[r2SCAN+rVV10 with HSE06 band edges] orthorhombic Ag2BaSnS4(001)/tetragonal Zr3GeO8(001) stack: valence band offset of Ag2BaSnS4 with respect to Zr3GeO8 = 3.38 eV, conduction band offset of Ag2BaSnS4 with respect to Zr3GeO8 = -1.02 eV
[r2SCAN+rVV10 with HSE06 band edges] cubic DyNiSb(110)/orthorhombic germanium monosulfide (100) stack (remark: 4f levels left out): valence band offset of DyNiSb with respect to GeS = 0.90 eV, conduction band offset of DyNiSb with respect to GeS = -0.35 eV
[r2SCAN+rVV10 with HSE06 band edges] P-3m1 CaMg2N2(0001) on I-42d AgGaTe2(101): valence band offset of CaMg2N2 with respect to AgGaTe2 = 0.17 eV, conduction band offset of CaMg2N2 with respect to AgGaTe2 = 2.42 eV
[r2SCAN+rVV10 with dielectric-dependent hybrid r2SCAN band edges] tetragonal cadmium tin phosphide (110)/tetragonal InGaAs2(100) [zincblende (110)] stack (remark: not checked against measurements): valence band offset of CdSnP2 with respect to InGaAs2 = -0.45 eV, conduction band offset of CdSnP2 with respect to InGaAs2 = 0.25 eV
[r2SCAN+rVV10 with HSE06 band edges] trigonal hafnium disulfide (0001)/rhombohedral Bi2GeTe4(0001) stack: valence band offset of HfS2 with respect to Bi2GeTe4 = -1.66 eV
[r2SCAN+rVV10 with HSE06 band edges] cubic strontium titanate (100)/tetragonal zirconia(001) stack: valence band offset of SrTiO3 with respect to ZrO2 = 1.08 eV, conduction band offset of SrTiO3 with respect to ZrO2 = -1.27 eV
[r2SCAN+rVV10 with HSE06 band edges] cubic boron nitride (110)/orthorhombic germanium monosulfide (100) stack: valence band offset of BN with respect to GeS = -2.77 eV, conduction band offset of BN with respect to GeS = 1.33 eV
[r2SCAN+rVV10 with HSE06 band edges] cubic zinc telluride (110)/rhombohedral potassium lutetium sulfide (10-14) stack: valence band offset of ZnTe with respect to KLuS2 = 1.11 eV, conduction band offset of ZnTe with respect to KLuS2 = -0.14 eV